Simulation summary

At the BEEF-vdW level, Sc2RuNi (1 1 0) (P4/mmm, tetragonal) (6.7 Å film) shows a WF of 4.16 eV.

According to r2SCAN, a thin film exposing the (11-20) face of In3Te2 (about 9 Å thick) has a DOS within ~0.2 eV of E_F of 0.338 states/eV per atom.

At the AM05 level, La2PdPtSi2 (Pc, monoclinic) shows a DOS within ~0.4 eV of E_F of 0.664 states/eV per atom.

At the r2SCAN level, a phosphorus-for-arsenic substitution (PAs) in Sc8CAs3S3 (R-3m, rhombohedral) (1 in 6) shows a DOS within ~0.4 eV of E_F of 0.497 states/eV per atom.

According to r2SCAN, the (001) surface of Ca3Ga4Si2 (C2/m) (16.5 Å film) has a DOS within ~0.2 eV of E_F of 0.252 states/eV per atom.

At the PBEsol level, Sn2BiSbSe5 (Cm, monoclinic) (remark: without LO-TO splitting) shows a highest phonon wavenumber at q = 0 (without LO–TO splitting) of 151 cm⁻¹.

According to PBEsol, Co5Pd3 (P3m1, trigonal) has a DOS within ~0.2 eV of E_F of 0.910 states/eV per atom, a spin polarization near the Fermi level of -61.31 % and a largest local spin magnetic moment μ_spin of 1.853 Bohr magnetons.

At the r2SCAN level, Sc2CoSi2 (1 0 0) (P4/mbm, tetragonal) (6.1 Å film) shows a DOS within ~0.2 eV of E_F of 0.921 states/eV per atom.

According to HSE06, a sheet of InSbSe (remark: doubtful) has an EA of 3.62 eV.

At the r2SCAN+rVV10 level, a cadmium-for-mercury substitution (CdHg) in HHgOF (P212121, orthorhombic) (1 in 8) shows a substitution energy E_sub of -2.21 eV.

At the vdW-DF2 level, a neutral calcium monovacancy (VCa) in PbFCl-type calcium hydride chloride (P4/nmm, tetragonal) (48-atom cell) shows a net magnetic moment of the simulation cell (spin only) of 2 Bohr magnetons and a largest local spin magnetic moment μ_spin of 0.106 Bohr magnetons.

According to SOGGA, dibarium nitride (10-11) (R-3m, rhombohedral) (13.4 Å film) has a WF of 2.03 eV.